Calculated properties

## SrErCuS$_{3}$ (#63), CB electrons
HSE06 results
highest power factor over relaxation time (300 K): 3.5 ×10¹⁰ W/(m K² s)
highest power factor over relaxation time (600 K): 10 ×10¹⁰ W/(m K² s)
highest power factor over relaxation time (900 K): 18 ×10¹⁰ W/(m K² s)